Calculated properties

When a metal with a share of the trapped electrons at an O vacancy (charge 0) in amorphous InGaZnO₄ with a low mass density of 4.75 g cm⁻³ is calculated with HSE06 ΔSCF on r²SCAN geometries (remark: not checked against measurements; a learned potential made the glass; some sites aren't minima in HSE06; some sites include a lasting rearrangement of the glass), the Ga 2p BE shift vs. the defect-free film's Ga mean (average of 18 Ga sites) is -0.48 eV, the lowest shift in Ga 2p core-electron binding energy (ΔCEBE) among 18 gallium sites, measured from the gallium mean in the defect-free film is -1.01 eV, the ΔBE(Ga 2p) relative to the Ga mean in the defect-free film (max of 18 Ga sites) is -0.07 eV, the Ga 2p XPS BE shift variability between sites where the probed atom is Ga (1 SD, n = 18) is 0.32 eV, the In 3d BE shift vs. the defect-free film's In mean (average of 34 In sites) is -0.30 eV and the lowest shift in In 3d core-electron binding energy (ΔCEBE) among 34 indium sites, measured from the indium mean in the defect-free film is -1.17 eV.
We ran r²SCAN ΔSCF on HSE06 geometries on a Ga atom (bonded to 1 N at 1.78 Å and 2 O at 1.78 to 1.79 Å; bonded to the added N; 0.8 Å into the amorphous InGaZnO4 from the interface) at an O vacancy with 2 N in place of 2 O beside it (charge 0; 0.6 Å into the amorphous InGaZnO4 from the interface) in a stack of amorphous Al2O3 on amorphous InGaZnO4 (remark: atoms' shifts narrowly missed their lab check; one small model of the interface; includes a wider rearrangement of the stack) and found that its Ga 2p BE shift vs. the same atom without the defect is 0.86 eV.
We ran HSE06 ΔSCF on r²SCAN geometries on a Ga atom (with a share of the trapped electrons; neighbours O at 1.88, 1.91 and 1.94 Å; nearest metal Ga at 2.38 Å; 1.73 Å from the defect) at an O vacancy holding one H (charge -1; as H on metal; the missing O was bonded to 2 In and 2 Ga; nearest metals Ga at 1.6 Å, Ga at 1.7 Å, In at 2.5 Å, In at 2.9 Å and In at 3.5 Å) in amorphous In-Ga-Zn oxide (In:Ga:Zn = 3:2:1) (remark: not checked against measurements; a learned potential made the glass; metals trap two of the electrons, and in HSE06 such forms are almost never as stable as charge +1; includes a lasting rearrangement of the glass; without the cell's charged background, about 0.2 eV higher per unit of positive charge) and found that its Ga 2p chemical shift in binding energy, referenced to the average of all Ga sites in the defect-free film is -0.37 eV.
We ran r²SCAN ΔSCF on a Ga atom (with a share of the trapped electrons; neighbours O at 1.82 and 1.89 Å; nearest metal Ga at 2.43 Å; 1.2 Å from the defect) at an O vacancy (charge 0; the missing O was bonded to 2 Ga and 1 Zn; nearest metals Ga at 1.2 Å, Ga at 1.7 Å, Zn at 2.7 Å, Ga at 3.1 Å and Zn at 3.3 Å) in amorphous gallium-zinc oxide (1:1 Ga:Zn) (remark: not checked against measurements; a learned potential made the glass) and found that its Ga 2p chemical shift in binding energy, referenced to the average of all Ga sites in the defect-free film is 0.14 eV.